Simulation summary

compound  space group  theory  calculated band gap Eg [eV]
Ag2Cu7Al3  Imm2  HSE06  0.00
In10AlGaP12  Cm  HSE06  1.60